First-principles data

MgO$_6$Zn$_5$ in P3m1, uniaxial strain ∥ [1$\bar{1}$00]: -2%; PET-MAD-S 1.6 (machine-learned potential); energy relative to the unstrained cell 1.851 meV/atom; uniaxial stress, positive in tension -2.396 GPa
InSn in Cmme, -3% biaxial strain in the (100) plane; DFT (PBE) (remark: doubtful); energy relative to the unstrained cell 4.935 meV/atom